Simulation summary

DFT-PBEsol gives Sc5In2N7 (I4/mmm) (-0.75% biaxial strain in the (001) plane) an E_strain of 1.854 meV atom⁻¹ and a mean in-plane stress (negative in compression) of -3.248 GPa.